Computed values

With DFT (PBEsol), we obtain for tetragonal AlCuPtRu [P42/mmc] a C13 of 188.1 GPa, a C33 of 302.5 GPa, a C44 of 133.3 GPa, a largest local magnetic moment (spin contribution) of 0.308 μB, a Poisson's ratio (Voigt–Reuss–Hill average) of 0.328 and a longitudinal acoustic velocity (polycrystalline average) of 5.299 km s⁻¹.
With DFT (PBEsol), we obtain for rhombohedral AlAsSeZn [R3m] a C13 of 38.13 GPa, a C33 of 129.9 GPa, a C44 of 29.99 GPa, a Poisson's ratio (Voigt–Reuss–Hill average) of 0.285, a longitudinal acoustic velocity (polycrystalline average) of 5.020 km s⁻¹ and a transverse sound velocity v_t of the polycrystalline aggregate of 2.750 km s⁻¹.
Calculations on rhombohedral AlAsTe2 [R3m] with DFT (PBEsol) yield a C13 of 28.35 GPa, a C33 of 72.98 GPa, a C44 of 25.35 GPa, a Poisson's ratio (Voigt–Reuss–Hill average) of 0.279, a longitudinal acoustic velocity (polycrystalline average) of 3.433 km s⁻¹ and a transverse sound velocity v_t of the polycrystalline aggregate of 1.902 km s⁻¹.
With r2SCAN meta-GGA, we obtain for tetragonal ordered Ca0.25Sr0.75S [P4/mmm] a C13 of 19.78 GPa, a C33 of 123.3 GPa, a C44 of 29.05 GPa, a Poisson's ratio (Voigt–Reuss–Hill average) of 0.224, a longitudinal acoustic velocity (polycrystalline average) of 5.529 km s⁻¹ and a transverse sound velocity v_t of the polycrystalline aggregate of 3.297 km s⁻¹.
With DFT (PBEsol), we obtain for tetragonal HfTaZn2 [P4/mmm] a C13 of 114.4 GPa, a C33 of 189.1 GPa, a C44 of 110.2 GPa, a direction-averaged Drude plasma frequency of 5.036 eV, a bare in-plane plasma frequency ω_p,ab of 5.585 eV and an unscreened plasma frequency along c of 3.698 eV.
Calculations on rhombohedral Be3S2Se2Zn [R3m] with DFT (PBEsol) yield a C13 of 41.65 GPa, a C33 of 178.8 GPa, a C44 of 41.81 GPa, a Poisson's ratio (Voigt–Reuss–Hill average) of 0.255, a longitudinal acoustic velocity (polycrystalline average) of 6.106 km s⁻¹ and a transverse sound velocity v_t of the polycrystalline aggregate of 3.501 km s⁻¹.
Calculations on tetragonal AgBa2Sr [P4mm] with DFT (PBEsol) yield a C13 of 8.46 GPa, a C33 of 27.57 GPa, a C44 of 9.51 GPa, a direction-averaged Drude plasma frequency of 2.575 eV, a bare in-plane plasma frequency ω_p,ab of 2.573 eV and an unscreened plasma frequency along c of 2.578 eV.
Calculations on rhombohedral AlGa2N5Y2 [R-3m] with DFT (PBEsol) yield a C13 of 97.08 GPa, a C33 of 403.4 GPa, a C44 of 92.40 GPa, a Poisson's ratio (Voigt–Reuss–Hill average) of 0.298, a longitudinal acoustic velocity (polycrystalline average) of 7.175 km s⁻¹ and a transverse sound velocity v_t of the polycrystalline aggregate of 3.850 km s⁻¹.
Calculations on rhombohedral Fe5V3 [R32] with DFT (PBEsol) (remark: doubtful) yield a C13 of 149.6 GPa, a C33 of 358.4 GPa, a C44 of 122.9 GPa, a largest local magnetic moment (spin contribution) of 1.520 μB, a Poisson's ratio (Voigt–Reuss–Hill average) of 0.281 and a longitudinal acoustic velocity (polycrystalline average) of 6.770 km s⁻¹.
With DFT (PBEsol), we obtain for MgRhCu2 [I-4m2] a C13 of 129.1 GPa, a C33 of 165.7 GPa, a C44 of 82.41 GPa, a direction-averaged Drude plasma frequency of 5.261 eV, a bare in-plane plasma frequency ω_p,ab of 5.074 eV and an unscreened plasma frequency along c of 5.617 eV.
Calculations on Ba2BN2H [R-3m] with DFT (PBEsol) yield a C13 of 23.45 GPa, a C33 of 31.50 GPa, a C44 of 6.34 GPa, a Poisson's ratio (Voigt–Reuss–Hill average) of 0.365, a longitudinal acoustic velocity (polycrystalline average) of 3.377 km s⁻¹ and a transverse sound velocity v_t of the polycrystalline aggregate of 1.559 km s⁻¹.
With DFT (PBEsol), we obtain for tetragonal GaNaO4Sn [I-4] a C13 of 31.71 GPa, a C33 of 37.81 GPa, a C44 of 22.88 GPa, a Poisson's ratio (Voigt–Reuss–Hill average) of 0.303, a longitudinal acoustic velocity (polycrystalline average) of 3.953 km s⁻¹ and a transverse sound velocity v_t of the polycrystalline aggregate of 2.103 km s⁻¹.
Calculations on tetragonal Ag2Cu2Se4Ti [I-42m] with DFT (PBEsol) yield a C13 of 50.86 GPa, a C33 of 95.88 GPa, a C44 of 19.45 GPa, a Poisson's ratio (Voigt–Reuss–Hill average) of 0.340, a longitudinal acoustic velocity (polycrystalline average) of 3.903 km s⁻¹ and a transverse sound velocity v_t of the polycrystalline aggregate of 1.923 km s⁻¹.
With HSE06 hybrid DFT, we obtain for tetragonal Co2IrNb [P4/mmm] a C13 of 182.8 GPa, a C33 of 457.7 GPa, a C44 of 207.7 GPa, a Poisson's ratio (Voigt–Reuss–Hill average) of 0.245, a longitudinal acoustic velocity (polycrystalline average) of 6.334 km s⁻¹ and a transverse sound velocity v_t of the polycrystalline aggregate of 3.680 km s⁻¹.
With HISS, we obtain for LaYGa2 [P4/mmm] a C13 of 46.60 GPa, a C33 of 100.1 GPa, a C44 of 54.08 GPa, a Poisson's ratio (Voigt–Reuss–Hill average) of 0.250, a longitudinal acoustic velocity (polycrystalline average) of 4.291 km s⁻¹ and a transverse sound velocity v_t of the polycrystalline aggregate of 2.477 km s⁻¹.
With DFT (PBEsol), we obtain for tetragonal Al2NbPt [P4/mmm] a C13 of 166.7 GPa, a C33 of 198.5 GPa, a C44 of 100.0 GPa, a Poisson's ratio (Voigt–Reuss–Hill average) of 0.361, a longitudinal acoustic velocity (polycrystalline average) of 5.178 km s⁻¹ and a transverse sound velocity v_t of the polycrystalline aggregate of 2.416 km s⁻¹.